DFT results

r2SCAN shifted to the HSE06 gap run on Al4 Ge1 S4 [Pa-3] finished: direct absorption edge (α = 10 μm⁻¹) = 3.83 eV, linear absorption coefficient (direct transitions, 589 nm) = 0.00 per μm, ideal solar cell efficiency η (thickness L = 0.5 μm, direct absorption) = 0.6 %
r2SCAN shifted to the HSE06 gap run on Fr2KCuF6 [Fm-3m] finished: direct absorption edge (α = 10 μm⁻¹) = 4.29 eV, linear absorption coefficient (direct transitions, 589 nm) = 0.00 per μm, ideal solar cell efficiency η (thickness L = 0.5 μm, direct absorption) = 0.0 %